Calculated properties

Formula & Space group & System & Functional & Remark & Result \\
\hline
In$_{3}$Se$_{4}$ & R-3m, rhombohedral & - & DFT (r2SCAN) & - & electrical resistivity of a square nanowire 8 nm wide at room temperature (r2SCAN) 93.3 μΩ·cm \\
Co$_{3}$AlO$_{6}$ & R3, rhombohedral & - & r2SCAN+U & - & ΔH$_{f}$ -1.7 eV/atom \\
KPt$_{2}$In$_{5}$ & Immm, orthorhombic & spin-orbit: if heavy & Eliashberg theory (on r2SCAN's linear response, with PBEsol's spin-orbit correction) & - & ξ$_{0}$ (clean limit, r2SCAN + any SOC correction) 1451 nm; r2SCAN λ⟨ω²⟩ with spin-orbit correction where applied 47 meV² \\
ordered Mg$_{0.75}$Zn$_{0.25}$Te & I-42m, tetragonal & temperature: 300, grain: 20 & Boltzmann equation in the hybrid HSE06 & - & average lattice thermal conductivity at room temperature from the Boltzmann transport equation (HSE06) 12.06 W m⁻¹ K⁻¹; smallest eigenvalue of κ$_{lat}$ (HSE06, phonon BTE, T = 300 K) 12.01 W m⁻¹ K⁻¹; HSE06 Boltzmann-transport lattice thermal conductivity anisotropy (highest/lowest direction) at room temperature 1.01; avg. phonon linewidth/frequency (300 K, BTE, HSE06) 0.96 %; proportion of lattice thermal conductivity due to interband phonon tunnelling at room temperature (Boltzmann transport, HSE06) 0.77 %; κ$_{l}$,avg (HSE06, T = 300 K, grain size 20 nm) 2.1 W m⁻¹ K⁻¹ \\
Mn7Pt9 & I4/mmm & - & DFT (r2SCAN) & - & magnetic moment per atom 0.3 μB/atom \\
Mg2SnSe4 & Pnma & gap: HSE06, wavelength: 532, thickness: 500 & r2SCAN with independent particles and HSE06's gap, where absorption reaches 1 per μm & - & absorption onset (α = 1 μm⁻¹) 2.42 eV \\
Li3CrO4 & Pmn21 & start: r²SCAN+U & DFT (r2SCAN+U) & - & r²SCAN+U bandgap before the G₀W₀ correction 0.70 eV \\
Ca$_{2}$Pd$_{2}$Ge & C2/c, monoclinic & - & DFT (r2SCAN) & - & D$_{calc}$ 5.73 g/cc; energy above the lowest-energy combination of other phases 21 meV/atom; crystal binding energy relative to isolated atoms 4.05 eV/atom; total DOS at the Fermi energy 0.55 per eV per atom \\
GeO & P212121 & - & Boltzmann equation in the hybrid HSE06 & - & proportion of lattice thermal conductivity due to interband phonon tunnelling at room temperature (Boltzmann transport, HSE06) 9.00 %; HSE06 Boltzmann-transport lattice thermal conductivity anisotropy (highest/lowest direction) at room temperature 1.07; smallest eigenvalue of κ$_{lat}$ (HSE06, phonon BTE, T = 300 K) 2.66 W m⁻¹ K⁻¹; avg. phonon linewidth/frequency (300 K, BTE, HSE06) 2.70 %; average lattice thermal conductivity at room temperature (HSE06) 2.7 W m⁻¹ K⁻¹ \\
Fe$_{4}$Pt & I4/m, tetragonal & - & DFT (r2SCAN) & - & shear modulus 85 GPa; Young's modulus E 224 GPa \\
CdAlSbTe & Pca2$_{1}$, orthorhombic & - & DFT (r2SCAN) & - & D$_{calc}$ 5.04 g/cc; energy above the lowest-energy combination of other phases 12 meV/atom; crystal binding energy relative to isolated atoms 2.77 eV/atom \\
Sc4ON3 & Cmmm & - & DFT (r2SCAN) & - & magnetic moment per atom 0.0 μB/atom \\
CuMnCl$_{3}$ & R-3, rhombohedral & temperature: 300 & Boltzmann equation in the hybrid HSE06+D3 & without scattering by spins & average lattice thermal conductivity at room temperature from the Boltzmann transport equation (HSE06) 1.82 W m⁻¹ K⁻¹; smallest eigenvalue of κ$_{lat}$ (HSE06, phonon BTE, T = 300 K) 0.93 W m⁻¹ K⁻¹; HSE06 Boltzmann-transport lattice thermal conductivity anisotropy (highest/lowest direction) at room temperature 2.43 \\
Zr5GaSb3 & P63/mcm & - & DFT (r2SCAN) & - & ΔH$_{f}$ -0.9 eV/atom \\
Ti$_{2}$C & Fd-3m, cubic & - & DFT (r2SCAN) & - & r2SCAN-calculated λ × mean-squared phonon energy 312 meV²; electron-phonon-coupling-weighted log-average phonon energy 32.2 meV \\
NaHg$_{2}$In$_{2}$ & I4/mmm, tetragonal & - & DFT (r2SCAN) & - & atomic volume 27 Å³/atom \\